Al3In [I4/mmm] by r2SCAN+D3(BJ) -> density of states within about 0.4 eV of the Fermi energy 0.385 states/eV per atom
Hf2S3Se [#156], point defect S_Se^0, 24-atom cell by PBE+D3(BJ) (remark: doubtful) -> density of states within about 0.4 eV of the Fermi energy 0.170 states/eV per atom
HfZr3N4 [#44], point defect Cl_N (next to 2 Hf and 4 Zr), 25% Cl by r2SCAN+rVV10 -> density of states within about 0.4 eV of the Fermi energy 0.370 states/eV per atom
Zn3BN3 [P4/mmm] by PBE -> density of states within about 0.4 eV of the Fermi energy 0.052 states/eV per atom
YB4 [P4/mbm], neutral B vacancy (site 1 of 3), 40-atom cell by PBE -> density of states within about 0.4 eV of the Fermi energy 0.176 states/eV per atom
Fe4Te7S [#146] by LDA -> density of states within about 0.4 eV of the Fermi energy 0.454 states/eV per atom
Al2PAs [#166], point defect P_Al^0, 52-atom cell by LDA -> density of states within about 0.4 eV of the Fermi energy 0.326 states/eV per atom
tetragonal zirconium trialuminide, point defect Y_Zr, 25% Y by rev-vdW-DF2 -> density of states within about 0.4 eV of the Fermi energy 0.285 states/eV per atom
copper monoxide (CuO), two-dimensional (2D) nanosheet by PBEsol (remark: doubtful: the average over energy may be far from the value at the Fermi level itself, and can even change the other way) -> density of states within about 0.4 eV of the Fermi energy 0.451 states/eV per atom
MgLaGa [P-62m] by WC -> density of states within about 0.4 eV of the Fermi energy 0.548 states/eV per atom
MgAu2Al [#194] by PBEsol -> density of states within about 0.4 eV of the Fermi energy 0.228 states/eV per atom
MoB [I41/amd], (110) surface, 4.4 Å film by PBE -> density of states within about 0.4 eV of the Fermi energy 0.532 states/eV per atom
Sn2Ge5Si [#160], point defect Vac_Ge^0 (site 1 of 5), 32-atom cell by PBEsol -> density of states within about 0.4 eV of the Fermi energy 0.238 states/eV per atom
TaVSi4 [#22] by PBE -> density of states within about 0.4 eV of the Fermi energy 0.402 states/eV per atom
Zr2InC MAX phase [P63/mmc], neutral Zr vacancy, 32-atom cell by r²SCAN -> density of states within about 0.4 eV of the Fermi energy 0.433 states/eV per atom
C15 ZrV2 [#227], point defect Hf_Zr, 1 in 8 by SCAN -> density of states within about 0.4 eV of the Fermi energy 1.921 states/eV per atom